Calculated properties

aluminum antimonate (AlSbO4) (space group I41md) by r2SCAN meta-GGA -> barrier height for polarisation switching, upper bound 343 meV/atom, polar double-well depth (upper bound) 244 meV/atom, upper limit on the intrinsic ferroelectric switching field E_sw 133 MV/cm, excess energy of the non-polar reference phase over the polar crystal 244 meV/atom
T-YTaO4 (space group I41/a) by HSE06 hybrid DFT -> optical permittivity ε_opt 3.99, real part of the refractive index 2.00, linear birefringence 0.041, normal-incidence reflectivity from ε_∞ 0.111, electronic polarizability 8.83 Å³ per formula unit
ErCoO3 (space group Pnma), at 300 K by r²SCAN+U -> κ_L along a in a single 100 nm grain 6.7 W/(m·K), b-axis lattice thermal conductivity of a single 100 nm grain 6.3 W/(m·K), lattice thermal conductivity along the c axis within a single 100 nm grain 5.8 W/(m·K)
Tm3NdS6 (space group P21/m), for T = 300 K by r2SCAN meta-GGA -> κ_L along a in a single 100 nm grain 1.6 W/(m·K), b-axis lattice thermal conductivity of a single 100 nm grain 3.3 W/(m·K), lattice thermal conductivity along the c axis within a single 100 nm grain 2.1 W/(m·K)
ordered Ta0.25Nb0.75VO5 (space group Pm), p-type transport by HSE06+SOC -> Seebeck coefficient S at T = 900 K and doping concentration 1e+18 cm⁻³ 785 μV/K, Seebeck coefficient S at T = 900 K and doping concentration 1e+19 cm⁻³ 587 μV/K, Seebeck coefficient S at T = 900 K and doping concentration 1e+20 cm⁻³ 389 μV/K, Seebeck coefficient S at T = 900 K and doping concentration 1e+21 cm⁻³ 193 μV/K
tribarium silicate (Ba3SiO5) (space group I4/mcm), p-type transport by HSE06+SOC -> Seebeck coefficient S at T = 900 K and doping concentration 1e+18 cm⁻³ 826 μV/K, Seebeck coefficient S at T = 900 K and doping concentration 1e+19 cm⁻³ 628 μV/K, Seebeck coefficient S at T = 900 K and doping concentration 1e+20 cm⁻³ 430 μV/K, Seebeck coefficient S at T = 900 K and doping concentration 1e+21 cm⁻³ 231 μV/K
Ba2Cu2ThS5 (space group C2/m), electrons by HSE06+SOC -> Seebeck coefficient S at room temperature and doping concentration 1e+18 cm⁻³ -432 μV/K, Seebeck coefficient S at room temperature and doping concentration 1e+19 cm⁻³ -239 μV/K, Seebeck coefficient S at room temperature and doping concentration 1e+20 cm⁻³ -85 μV/K, Seebeck coefficient S at room temperature and doping concentration 1e+21 cm⁻³ -17 μV/K
titanium(IV) carbonate (Ti(CO3)2) (space group P21/c), electron carriers by r²SCAN+SOC -> Seebeck coefficient S at room temperature and doping concentration 1e+18 cm⁻³ -496 μV/K, Seebeck coefficient S at room temperature and doping concentration 1e+19 cm⁻³ -300 μV/K, Seebeck coefficient S at room temperature and doping concentration 1e+20 cm⁻³ -126 μV/K, Seebeck coefficient S at room temperature and doping concentration 1e+21 cm⁻³ -39 μV/K
BeMgTe2 (space group Pmn21) by r²SCAN+rVV10 and r²SCAN -> largest longitudinal piezoelectric stress constant 0.10 C/m2, effective d_33 along the optimum direction 2.4 pC/N, highest piezoelectric d constant for shear deformation 2.7 pC/N, hydrostatic piezoelectric strain coefficient (magnitude) 0.7 pC/N, effective g_33 along the optimum direction 34.6 mV m/N, largest squared electromechanical coupling coefficient for thickness vibration 0.2 %
AgZn2BO4 (space group I-42m), holes by HSE06+SOC -> Seebeck coefficient S at room temperature and doping concentration 1e+18 cm⁻³ 673 μV/K, Seebeck coefficient S at room temperature and doping concentration 1e+19 cm⁻³ 475 μV/K, Seebeck coefficient S at room temperature and doping concentration 1e+20 cm⁻³ 284 μV/K, Seebeck coefficient S at room temperature and doping concentration 1e+21 cm⁻³ 122 μV/K
Al4CdP4Se (space group R3m), electron carriers by r²SCAN+SOC -> Seebeck coefficient S at T = 900 K and doping concentration 1e+18 cm⁻³ -616 μV/K, Seebeck coefficient S at T = 900 K and doping concentration 1e+19 cm⁻³ -419 μV/K, Seebeck coefficient S at T = 900 K and doping concentration 1e+20 cm⁻³ -226 μV/K, Seebeck coefficient S at T = 900 K and doping concentration 1e+21 cm⁻³ -70 μV/K
bismuth sulfide (Bi2S3) (space group R-3c), electron carriers by r²SCAN+SOC (remark: The undoped crystal's own electrons and holes change the coefficient by 10 μV/K or more up to 10¹⁸ per cm³ at 600 K and up to 10¹⁹ at 900 K, and the second set's often at heavier doping and lower temperature too. Those values, of which some even have their sign reversed, hang on the gap, and on giving electrons and holes the same relaxation time. r2SCAN usually makes a gap too narrow. HSE06 gives these bands a gap of 0.86 eV) -> Seebeck coefficient S at T = 900 K and doping concentration 1e+18 cm⁻³ 103 μV/K, Seebeck coefficient S at T = 900 K and doping concentration 1e+19 cm⁻³ -368 μV/K, Seebeck coefficient S at T = 900 K and doping concentration 1e+20 cm⁻³ -335 μV/K, Seebeck coefficient S at T = 900 K and doping concentration 1e+21 cm⁻³ -141 μV/K